Simulation summary

[r2SCAN] nitrogen substituting for oxygen in amorphous indium gallium zinc oxide (In:Ga:Zn = 1:1:4), Fermi level at the conduction band edge, reference states ½N2 and ½O2, oxygen site with original nearest neighbors Ga (1.82 Å) and Zn (1.89, 1.92 Å) (remark: a learned potential made the glass; not checked against measurements, and a related check on crystals missed; a single hole may be bound too weakly; one site in one model): E^f (q = 0) = 4.23 eV